Simulation summary

Formula  Case  Theory  Remark  +1/0 CTL with respect to the VBM of Ge [eV]
a Ge dangling bond (backed by three Ge) near the interface of GeO2 on Ge(111)  1.0 Å into the Ge from interface 1  TASK  one site in one model; one charge is only metastable; the same calculation in HSE06 failed its lab check on Si and SiC  -0.50